SrCaTe4 (space group P4/nbm, tetragonal)
functional: r2SCAN+rVV10
rms displacement along one axis at 298 K (Sr): 0.113 Å
rms displacement along one axis at 298 K (Ca): 0.117 Å
rms displacement along one axis at 298 K (Te): 0.113 Å

CsZr2(AsO4)3 (space group R-3c, rhombohedral)
functional: DFT-r2SCAN
rms displacement along one axis at 298 K (Cs): 0.177 Å
rms displacement along one axis at 298 K (Zr): 0.072 Å
rms displacement along one axis at 298 K (As): 0.077 Å
rms displacement along one axis at 298 K (O): 0.123 Å

Na4(AsO4)(OH) (space group Pnma)
functional: DFT-r2SCAN
rms displacement along one axis at 298 K (Na): 0.132 Å
rms displacement along one axis at 298 K (H): 0.190 Å
rms displacement along one axis at 298 K (As): 0.086 Å
rms displacement along one axis at 298 K (O): 0.120 Å

NdPt5 (space group P6/mmm)
functional: DFT-r2SCAN
rms displacement along one axis at 298 K (Nd): 0.109 Å
rms displacement along one axis at 298 K (Pt): 0.079 Å

wurtzite-stannite Cu2CdGeS4
functional: DFT-r2SCAN
rms displacement along one axis at 298 K (Cu): 0.126 Å
rms displacement along one axis at 298 K (Cd): 0.120 Å
rms displacement along one axis at 298 K (Ge): 0.088 Å
rms displacement along one axis at 298 K (S): 0.098 Å

Ca3PtO6 (space group R-3, rhombohedral)
functional: DFT-r2SCAN
rms displacement along one axis at 298 K (Ca): 0.083 Å
rms displacement along one axis at 298 K (Pt): 0.063 Å
rms displacement along one axis at 298 K (O): 0.088 Å

Cs2PdI2Cl4 (space group I4/mmm, tetragonal)
functional: r2SCAN+rVV10
rms displacement along one axis at 298 K (Cs): 0.167 Å
rms displacement along one axis at 298 K (Pd): 0.117 Å
rms displacement along one axis at 298 K (I): 0.145 Å
rms displacement along one axis at 298 K (Cl): 0.153 Å

SrVSeO6 (space group P-31c)
functional: DFT-r2SCAN
rms displacement along one axis at 298 K (Sr): 0.091 Å
rms displacement along one axis at 298 K (V): 0.077 Å
rms displacement along one axis at 298 K (Se): 0.071 Å
rms displacement along one axis at 298 K (O): 0.090 Å

FeSiP3O11 (space group R-3c)
functional: r2SCAN+U
rms displacement along one axis at 298 K (Fe): 0.074 Å
rms displacement along one axis at 298 K (Si): 0.073 Å
rms displacement along one axis at 298 K (P): 0.073 Å
rms displacement along one axis at 298 K (O): 0.098 Å

Ba3Cu2O5 (space group Immm, orthorhombic)
functional: DFT-r2SCAN
rms displacement along one axis at 298 K (Ba): 0.080 Å
rms displacement along one axis at 298 K (Cu): 0.076 Å
rms displacement along one axis at 298 K (O): 0.094 Å

HgCd3Te4 (space group P-4m2, tetragonal)
functional: r2SCAN+rVV10
rms displacement along one axis at 298 K (Hg): 0.201 Å
rms displacement along one axis at 298 K (Cd): 0.160 Å
rms displacement along one axis at 298 K (Te): 0.141 Å

NaIO3 (space group Pnma)
functional: DFT-r2SCAN
rms displacement along one axis at 298 K (Na): 0.124 Å
rms displacement along one axis at 298 K (I): 0.105 Å
rms displacement along one axis at 298 K (O): 0.129 Å